Simulation summary

Y3Fe2Si3 (Cmcm, no. 63), compare: mixture by PBEsol against the same mixture relaxed again => ΔE vs. competing-phase mixture (PBEsol) -36 meV atom⁻¹
BaIn2Sb4 (Pnma, no. 62), compare: mixture by PBEsol against the same mixture relaxed again => ΔE vs. competing-phase mixture (PBEsol) -5 meV atom⁻¹
Zr8SnSi7 (P-1), compare: mixture by PBEsol against the same mixture relaxed again => ΔE vs. competing-phase mixture (PBEsol) 51 meV atom⁻¹
Lu2W3O12 (Pbcn), compare: mixture by PBEsol against the same mixture relaxed again => ΔE vs. competing-phase mixture (PBEsol) 8 meV atom⁻¹
CaAl2O4 (P21/m, no. 11), compare: mixture by PBEsol against the same mixture relaxed again => ΔE vs. competing-phase mixture (PBEsol) -41 meV atom⁻¹
Sc6GeS5 (C2/m), compare: mixture by PBEsol against the same mixture relaxed again => ΔE vs. competing-phase mixture (PBEsol) 9 meV atom⁻¹
half-Heusler ScAuSn, compare: mixture by PBEsol against the same mixture relaxed again => ΔE vs. competing-phase mixture (PBEsol) -117 meV atom⁻¹